dimerized Si(100)-(2×1) slab with one Si–OH and one Si–H bond per dimer (all Si–OH on the same side of the row), band of the Hf-N stretch of N bonded to two C and Hf (mixed with the rock of CH3 bonded to N; 3 modes per cell) at the reacting site after the step O-H* + Hf(NEtMe)4 → O-Hf(NEtMe)3* + HNEtMe, 1.2 nm² cell / GGA-PBEsol (remark: the product may have lower forms) / intensity-weighted average harmonic wavenumber 539 1/cm